DFT results

At the HSE06 hybrid DFT level, LiCrGeO4 (space group Imma) (temperature: 300) shows a Γ_4ph/Γ_total of heat-carrying modes (300 K, BTE, HSE06) of 2.0 % and a phonon mean free path at 50% cumulative lattice thermal conductivity at 300 K (BTE, HSE06) of 128.4 nm.
At the HSE06 hybrid DFT level, Mn2FeCr3O8 (space group R-3m) (temperature: 300) shows a Γ_4ph/Γ_total of heat-carrying modes (300 K, BTE, HSE06) of 4.5 % and a phonon mean free path at 50% cumulative lattice thermal conductivity at 300 K (BTE, HSE06) of 156.6 nm.
At the HSE06 hybrid DFT level, O'3-NaMnO2 (temperature: 300) shows a Γ_4ph/Γ_total of heat-carrying modes (300 K, BTE, HSE06) of 18.3 % and a phonon mean free path at 50% cumulative lattice thermal conductivity at 300 K (BTE, HSE06) of 13.7 nm.
At the HSE06 hybrid DFT level, MnTiO3 (space group R3c) (temperature: 300) shows a Γ_4ph/Γ_total of heat-carrying modes (300 K, BTE, HSE06) of 6.0 % and a phonon mean free path at 50% cumulative lattice thermal conductivity at 300 K (BTE, HSE06) of 33.9 nm.
According to HSE06 hybrid DFT, TiV2O4 (space group Fd-3m) (temperature: 300) has a Γ_4ph/Γ_total of heat-carrying modes (300 K, BTE, HSE06) of 7.6 % and a phonon mean free path at 50% cumulative lattice thermal conductivity at 300 K (BTE, HSE06) of 83.9 nm.
According to HSE06 hybrid DFT, HfV2O6 (space group Pbcn) (temperature: 300) has a Γ_4ph/Γ_total of heat-carrying modes (300 K, BTE, HSE06) of 4.4 % and a phonon mean free path at 50% cumulative lattice thermal conductivity at 300 K (BTE, HSE06) of 12.7 nm.
According to HSE06 hybrid DFT, CsGdS4 (space group P4/nbm) (temperature: 300) has a Γ_4ph/Γ_total of heat-carrying modes (300 K, BTE, HSE06) of 11.0 % and a phonon mean free path at 50% cumulative lattice thermal conductivity at 300 K (BTE, HSE06) of 15.6 nm.
According to HSE06+D3, Ge3Te4 (space group R-3m) has a Γ_4ph/Γ_total of heat-carrying modes (300 K, BTE, HSE06) of 7.7 % and a phonon mean free path at 50% cumulative lattice thermal conductivity at 300 K (BTE, HSE06) of 13.8 nm.
According to HSE06 hybrid DFT, Mo2O3 (space group R-3c) (temperature: 300) has a Γ_4ph/Γ_total of heat-carrying modes (300 K, BTE, HSE06) of 15.1 % and a phonon mean free path at 50% cumulative lattice thermal conductivity at 300 K (BTE, HSE06) of 19.9 nm.
According to HSE06+D3, Sn3Se4 (space group R-3m) has a Γ_4ph/Γ_total of heat-carrying modes (300 K, BTE, HSE06) of 7.2 % and a phonon mean free path at 50% cumulative lattice thermal conductivity at 300 K (BTE, HSE06) of 12.6 nm.
According to HSE06 hybrid DFT, PbHo2O2 (space group Cmcm) (temperature: 300) has a Γ_4ph/Γ_total of heat-carrying modes (300 K, BTE, HSE06) of 12.1 % and a phonon mean free path at 50% cumulative lattice thermal conductivity at 300 K (BTE, HSE06) of 9.7 nm.
According to HSE06 hybrid DFT, Ba2SrY2Cu2PtO10 (space group C2/m) (temperature: 300) has a Γ_4ph/Γ_total of heat-carrying modes (300 K, BTE, HSE06) of 8.6 % and a phonon mean free path at 50% cumulative lattice thermal conductivity at 300 K (BTE, HSE06) of 17.6 nm.
According to HSE06 hybrid DFT, ScAsS (space group Pnma) (temperature: 300) has a Γ_4ph/Γ_total of heat-carrying modes (300 K, BTE, HSE06) of 9.6 % and a phonon mean free path at 50% cumulative lattice thermal conductivity at 300 K (BTE, HSE06) of 16.3 nm.
At the HSE06 hybrid DFT level, AgZnMn4Se8 (space group F-43m) (temperature: 300) shows a Γ_4ph/Γ_total of heat-carrying modes (300 K, BTE, HSE06) of 11.6 % and a phonon mean free path at 50% cumulative lattice thermal conductivity at 300 K (BTE, HSE06) of 44.0 nm.
According to HSE06 hybrid DFT, Na4GaAl2Si3O12Cl (space group Cc) (temperature: 300) has a Γ_4ph/Γ_total of heat-carrying modes (300 K, BTE, HSE06) of 13.5 % and a phonon mean free path at 50% cumulative lattice thermal conductivity at 300 K (BTE, HSE06) of 97.3 nm.
At the HSE06 hybrid DFT level, Sr6YMn(BO3)6 (space group P-1) (temperature: 300) shows a Γ_4ph/Γ_total of heat-carrying modes (300 K, BTE, HSE06) of 11.9 % and a phonon mean free path at 50% cumulative lattice thermal conductivity at 300 K (BTE, HSE06) of 16.8 nm.